Crystal, Space group, System, Method, Remark, Result
CuGaSn2O6, R3, "neutral Cu-on-Ga antisite, 40-atom cell, from the pure elements", r2SCAN meta-GGA, "doubtful: a missing or small moment may come from starting with too little spin, or none", formation energy E_f 3.01 eV
tetragonal GaCu2La2, "P4/mbm, tetragonal", "Zn-on-Ga substitution (ZnGa), 1 in 6", DFT (PBEsol), -, energy of substitution 0.64 eV
In2Sb4Se4Te5, -, sheet, optB88-vdW, doubtful, electron affinity 4.86 eV
trigonal Mo2WTaC4, "P3m1, trigonal", "B-on-C substitution (BC) (next to 3 Ta and 3 W), 1 in 16", HSE12, -, DOS within ~0.4 eV of EF 0.263 states/eV per atom
trigonal Sn4CuAu3, "P-3m1, trigonal", "Sb-on-Sn substitution (SbSn) (site 1 of 4), 1 in 24", DFT (PBEsol), -, energy of substitution 0.25 eV
A15 Mo3Si, Pm-3n, "In substituting for Mo, 1 in 24", SOGGA, -, DOS within ~0.4 eV of EF 0.521 states/eV per atom
tetragonal ordered Ta2Se0.25S0.75, "I4mm, tetragonal", -, r²SCAN+D3(BJ), -, DOS within ~0.4 eV of EF 0.490 states/eV per atom; ΔH_mix relative to Ta2Se (P4/nmm) and Ta2S (P4/nmm) 4.563 meV atom⁻¹
Cu2C3S3, P-1, "Sb substituting for C (site 1 of 3), 1 in 12", r2SCAN meta-GGA, -, DOS within ~0.4 eV of EF 0.268 states/eV per atom
tetragonal Al5NiCo2(100), "I4mm, tetragonal", 5.9 Å film, v2-sregTM, -, workfunction 4.62 eV
orthorhombic Cu3PS2Se2, "Fmm2, orthorhombic", -, MACE-MPA-0 (machine-learned potential), -, volume per atom 19.3 Å^3/atom
monoclinic GaSn2CuO4, "C2/m, monoclinic", -, DFT (PBEsol), -, computed Eg 0.74 eV
CaSb, P-62m, -, TM, -, computed energy gap between occupied and unoccupied states 0.000 eV
monoclinic Nb2BaO6, "C2/m, monoclinic", -, r2SCAN meta-GGA, doubtful, harmonic mean of the directional hole effective masses 1.410 m_0
trigonal Ta2TiK3O9, "P-3m1, trigonal", "neutral vacant O site (VO) (next to 2 Ta), 30-atom cell, from the pure elements", HSE06 hybrid DFT, doubtful: it includes the strain energy of another functional's geometry, formation energy E_f -1.39 eV
tetragonal Zn4CaSi3, "P4/mmm, tetragonal", "neutral vacant Si site (VSi) (8-fold site), 32-atom cell", HSE06 hybrid DFT, -, DOS within ~0.4 eV of EF 0.174 states/eV per atom
monoclinic W3Zr3N4(100), "C2, monoclinic", 7.8 Å film, r2SCAN meta-GGA, -, DOS within ~0.2 eV of EF 0.422 states/eV per atom
Y8RuCu2, C2/m, "(110) surface, 9.6 Å film", HSE06 hybrid DFT, -, computed Eg 0.00 eV
TaRh, Pmma, "(100) surface, 13.6 Å film", r2SCAN meta-GGA, -, DOS within ~0.2 eV of EF 0.621 states/eV per atom
tetragonal ordered Mg0.2Zn0.8Se(100), "I-4, tetragonal", 4.5 Å film, BEEF-vdW, -, IP 6.11 eV
CsC2N5, C2/c, "(001) surface, 6.0 Å film", HSE12, -, computed direct band gap 6.325 eV
Cd3Hg2S4Te, Imm2, "neutral Te-on-Hg antisite (next to 4 S), 30-atom cell", HSE06 hybrid DFT, -, computed max. energy gap near EF 0.944 eV; computed energy gap between occupied and unoccupied states 0.944 eV; total magnetization of the cell 2 Bohr magnetons; maximum site-projected spin moment 0.722 Bohr magnetons
monoclinic TaRb2F2Br4(110), "C2/m, monoclinic", 11.9 Å film, DFT (PBEsol), -, workfunction 3.52 eV
MgHgSe2, I-42d, "(110) surface, 8.5 Å film", HSE06 hybrid DFT, -, average nearest-neighbor distance 2.550 Å; distance between the top and bottom atomic planes of the slab 6.952 Å; closest atom–atom distance 2.512 Å
monoclinic ordered InP0.8Sb0.2, "Cm, monoclinic", -, MS-B86bl, -, computed Eg 0.27 eV
tetragonal Ti2Sr3O6(101), "I4/mmm, tetragonal", 3.8 Å film, HSE06 hybrid DFT, -, DOS within ~0.2 eV of EF 0.744 states/eV per atom
Zn4HfSnO8, P2/m, "neutral O vacancy (next to 1 Hf and 2 Zn), 28-atom cell", HSE06 hybrid DFT, -, computed max. energy gap near EF 1.878 eV; computed energy gap between occupied and unoccupied states 1.878 eV
triclinic SbP, "P-1, triclinic", "freestanding sheet, 4 layers", r2SCAN meta-GGA, -, DOS within ~0.2 eV of EF 0.148 states/eV per atom
Ba2Zn2GeSn, P-6m2, -, HSE06 hybrid DFT, -, DOS within ~0.4 eV of EF 0.204 states/eV per atom
MnCoGe, P63/mmc, "(11-20) surface, 6.0 Å film", DFT (PBEsol), -, magnetization M 1.14 μB/atom
trigonal IrRbPoO6, "P312, trigonal", -, r²SCAN+rVV10, -, maximum site-projected spin moment 1.192 Bohr magnetons
tetragonal ordered Hf0.5Ti0.5NiGe2, "P4mm, tetragonal", "Ta-on-Hf substitution (TaHf), 1 in 4", r²SCAN+SOC, -, DOS within ~0.4 eV of EF 0.642 states/eV per atom
tetragonal Pd2HfSi2, "I4/mmm, tetragonal", "neutral vacant Hf site (VHf), 25-atom cell", r2SCAN meta-GGA, -, mean outward relaxation of the nearest neighbours around the defect 0.006 Å; maximum change in position of a host atom 0.068 Å